Ag₂Cu₃Al₈ (space group Cmmm) by GGA-PBEsol => density of states within about 0.4 eV of the Fermi level 0.254 states/eV per atom
Zr8C4O (space group P-4m2), neutral Zr interstitial, 26-atom cell by GGA-PBEsol => density of states within about 0.4 eV of the Fermi level 0.569 states/eV per atom
ScTa₆Nb₂ (space group Immm) by r2SCAN+D3(BJ)+SOC => density of states within about 0.4 eV of the Fermi level 1.313 states/eV per atom
AlB2-type MnB₂ (space group P6/mmm), Cd_Mn defect, 1 out of 8 by PBEsol+SOC => density of states within about 0.4 eV of the Fermi level 0.342 states/eV per atom, net spin moment of the cell 3.488 μB, largest spin moment on one atom 2.750 μB, largest orbital moment on one atom, in size 0.011 μB
CaMg₆Cu₆ (space group C2/m) by HSE12s => density of states within about 0.4 eV of the Fermi level 0.339 states/eV per atom
Zr10Ga6C (space group P-31m), neutral Zr vacancy (site 1 of 3), 34-atom cell by r2SCAN+SOC => density of states within about 0.4 eV of the Fermi level 0.783 states/eV per atom
TiAu₄Zn₃ (space group P4/mmm), V_Au⁰ defect, 32-atom simulation cell by r²SCAN => density of states within about 0.4 eV of the Fermi level 0.484 states/eV per atom
Sc₃GeTe₂ (space group Fddd) by HISS => density of states within about 0.4 eV of the Fermi level 0.326 states/eV per atom